DFT results

NbMo (space group Cmmm) by DFT (PBE) → atomic volume 16.8 Å³ per atom